First-principles data

According to DFT-LDA, zinc blende AlN with Ga on 33.3% of the cation sites (stress-free, one quasi-random Al32Ga16N48 cell) has a lattice parameter a of 4.380 Å.